With HSE06 + spin-orbit coupling, we obtain for electrons in Bi3AsS3 in P21/m a Seebeck coefficient S at T = 600 K and doping concentration 1e+18 cm⁻³ of 16 μV/K, a Seebeck coefficient S at T = 600 K and doping concentration 1e+19 cm⁻³ of -66 μV/K and a Seebeck coefficient S at T = 600 K and doping concentration 1e+20 cm⁻³ of -102 μV/K.
With HSE06 + spin-orbit coupling, we obtain for hole carriers in tetragonal CuIn3P2S2 in P-4m2 a Seebeck coefficient S at T = 600 K and doping concentration 1e+18 cm⁻³ of 680 μV/K, a Seebeck coefficient S at T = 600 K and doping concentration 1e+19 cm⁻³ of 482 μV/K, a Seebeck coefficient S at T = 600 K and doping concentration 1e+20 cm⁻³ of 288 μV/K and a Seebeck coefficient S at T = 600 K and doping concentration 1e+21 cm⁻³ of 105 μV/K.